First-principles data

Calculations on tetragonal P42/nmc Hf$_{0.5}$Zr$_{0.5}$O$_{2}$ (epitaxial constraint: polar phase (101), biaxial strain -2%, orientation of lowest energy for this phase, 1 SQS, Hf$_{16}$Zr$_{16}$O$_{64}$) with r2SCAN+rVV10 (remark: not checked against measurements) yield a mean high-frequency relative permittivity of 4.93.

Calculations on gadolinium–germanium co-doped tetragonal ZrO$_{2}$ (P42/nmc), on 12.5% and 6.25% of cation sites respectively, with 3.12% of O sites vacant as compensation (no applied stress, one SQS realization with cell contents Zr$_{26}$Gd$_{4}$Ge$_{2}$O$_{62}$) with r2SCAN+rVV10 (remark: not checked against measurements; the tetragonal cell is distorted, and is tetragonal only on average) yield a mean high-frequency relative permittivity of 4.89.